Task: estimate the PBEsol result for trigonal AgTlSnF₆ (No. 149).
Answer: effective mass of electrons 0.65 m_e

Q: What does WC give for CsZnAs (P63/mmc)?
A: The effective mass of electrons is 0.04 m_e.

Q: What does optB88-vdW give for tetragonal YSc₂InN₄ (No. 119)?
A: The effective mass of electrons is 0.31 m_e.

Q: What does LDA give for MgP2O6 (C2/m)?
A: The effective mass of electrons is 0.48 m_e.

Task: estimate the TASK result for half-Heusler HfPtGe (No. 216).
Answer: effective mass of electrons 0.96 m_e

Q: What does WC give for orthorhombic SnPtO₄ (No. 43)?
A: The effective mass of electrons is 0.92 m_e.

Task: estimate the PBEsol result for monoclinic Sr₅Se₃STe (No. 8) (remark: doubtful).
Answer: effective mass of electrons 0.37 m_e

Task: estimate the r2SCAN result for monoclinic Po₃TeSe₈ (No. 5).
Answer: effective mass of electrons 0.15 m_e

Q: What does PBEsol give for trigonal MgMoTeO₆ (No. 149) (remark: doubtful)?
A: The effective mass of electrons is 1.61 m_e.

Q: What does PBEsol give for rhombohedral In₃AlS₆ (No. 146)?
A: The effective mass of electrons is 0.10 m_e.

Task: estimate the LDA result for monoclinic As₄Se₄IBr₃ (No. 8).
Answer: effective mass of electrons 0.22 m_e

Task: estimate the SG4 result for monoclinic CsRbBr₄ (No. 12) (remark: doubtful).
Answer: effective mass of electrons 0.89 m_e

Task: estimate the PBEsol result for monoclinic LaY₂Tl₃S₃TeSe₂ (No. 8) (remark: doubtful).
Answer: effective mass of electrons 0.73 m_e

Task: estimate the LDA result for rhombohedral YAl₃O₆ (No. 148).
Answer: effective mass of electrons 0.44 m_e

Task: estimate the r2SCAN+rVV10 result for monoclinic CaGeCl₄ (No. 12).
Answer: effective mass of electrons 0.67 m_e

Q: What does LDA give for monoclinic LiAl₂S₃I (No. 8) (remark: doubtful)?
A: The effective mass of electrons is 0.51 m_e.